Simulation summary

r²SCAN ΔSCF on r²SCAN+rVV10 geometries gives an N atom (in C8H25N4Sn; bonded to H, 2 C and Sn) of reacted Sn(NMe2)4 (turned into C8H25N4Sn (with H from the slab, on Hf and O)) on hydroxylated monoclinic HfO2(-111), with 2.3 terminal OH, 2.3 bridging OH and 2.3 H2O per nm² (coverage 0.76 per nm²) (remark: its lab check passed, but had no case like this; other products may be lower) a N 1s binding energy (referenced to the vacuum level of the adsorbate-free surface, calibrated to one measured line) of 404.85 eV.

r²SCAN ΔSCF on r²SCAN+rVV10 geometries gives an N atom (in C4H12N2Sb; bonded to 2 C and Sb; one of 2 alike) of the adsorbed product of the step O-H* + Sb(NMe2)3 → O-Sb(NMe2)2* + HNMe2 on (101)-oriented α-cristobalite SiO2 with a single-silanol surface concentration of 4.9 × 10¹⁴ cm⁻² (coverage = 0.61/nm2) (remark: its lab check passed, but had no case like this; the product may have lower forms; less sure, as electrons probably drifted into a level that the hole pulls down) a N 1s binding energy (referenced to the vacuum level of the adsorbate-free surface, calibrated to one measured line) of 403.89 eV.

PBEsol ΔSCF on r²SCAN+rVV10 geometries gives an N atom (in C2H10N3Si; bonded to H, N and Si) of the adsorbed product of the step N-SiH(NMe2)2* + N2H4 → N-SiH(NMe2)(NHNH2)* + HNMe2 (earlier: SiH(NMe2)3 binds at N-H and loses NMe2 as HNMe2) on β-Si3N4(0001) surface with 6.0 NH2 and 6.0 NH groups per nm² (coverage = 0.67/nm2) (remark: its lab check passed, but had no case like this; the product may have lower forms) a N 1s binding energy (referenced to the vacuum level of the adsorbate-free surface, calibrated to one measured line) of 403.27 eV and a N 1s BE shift from the substrate signal of 2.72 eV.